DFT results

Task: estimate the DFT-HSE06 result for Ga substituting for Te in SrTeO3 (P21/c) (1 in 8).
Answer: substitutional energy 0.63 eV

Task: estimate the HSE12s result for La2Sc4Ge3O2 (I4/mmm).
Answer: average DOS within approximately ±0.4 eV of the Fermi level 0.491 states/eV per atom